BaAgAuTe2 [Cmme] was studied in r2SCAN+SOC, where its E_f equals -0.8 eV per atom.
Within r2SCAN+D3(BJ)-ATM, CaInO6I [P312] is found to have an E_f of -1.6 eV per atom.
Within BEEF-vdW, TlAu2Sb [R-3m] is found to have an E_f of 0.0 eV per atom.
Sr2SnI6 [C2/m] was studied in DFT-LDA (remark: doubtful: it includes the strain energy of another functional's geometry), where its E_f equals -1.6 eV per atom.
Within optB86b-vdW, Rh2In2Sn [P-3m1] is found to have an E_f of -0.4 eV per atom.
Sc4AlC2Sb [P-6m2] was studied in HSE06 hybrid DFT (remark: doubtful: it includes the strain energy of another functional's geometry), where its E_f equals -0.7 eV per atom.
Ni4GaGe3 [Im-3m] was studied in r2SCAN+rVV10, where its E_f equals -0.1 eV per atom.
Within r2SCAN meta-GGA, LiCaP [P63/mmc] is found to have an E_f of -1.2 eV per atom.
Within rev-vdW-DF2, FeTaTe3 [P21/m] (remark: doubtful: it includes the strain energy of another functional's geometry) is found to have an E_f of -0.2 eV per atom.
Within DFT-LDA, ordered GeTe0.25S0.25Se1.5 [P3m1] is found to have an E_f of -0.1 eV per atom.
CdAg6Al [P-6m2] was studied in r2SCAN+D3(BJ) (remark: doubtful: it includes the strain energy of another functional's geometry), where its E_f equals 0.0 eV per atom.
ordered Li0.5Na0.5GaS2 [I-4] was studied in TM, where its E_f equals -1.0 eV per atom.
Within GGA-PBEsol, CaSWO6 [P3] is found to have an E_f of -2.1 eV per atom.
Ti2Ni2InSb [I-42d] was studied in PET-OMat-S (machine-learned potential), where its E_f equals -0.5 eV per atom.
Within BLYP, Ti3W5 [Pmm2] (remark: doubtful: it includes the strain energy of another functional's geometry) is found to have an E_f of 0.0 eV per atom.
NiAu2Zn [Fm-3m] was studied in WC, where its E_f equals -0.1 eV per atom.
NbVN2 [P3m1] was studied in GGA-PBEsol, where its E_f equals -0.9 eV per atom.
Li2TlPO4 [I-42m] was studied in r2SCAN meta-GGA, where its E_f equals -2.2 eV per atom.
ScRhCu4 [F-43m] was studied in r2SCAN meta-GGA, where its E_f equals -0.3 eV per atom.
Within r2SCAN meta-GGA, HfZr3CN3 [Pm-3m] is found to have an E_f of -1.8 eV per atom.
Within DFT-LDA, W2TiMoSe8 [Pmm2] (remark: doubtful: it includes the strain energy of another functional's geometry) is found to have an E_f of -0.7 eV per atom.
AgAu2TlTiS4 [P-42m] was studied in vdW-DF-cx, where its E_f equals -0.5 eV per atom.
ZrTiCu [I4mm] was studied in DFT-LDA, where its E_f equals -0.1 eV per atom.
Within DFT-LDA, La2PdNiSb2 [P-6m2] (remark: doubtful: it includes the strain energy of another functional's geometry) is found to have an E_f of -1.0 eV per atom.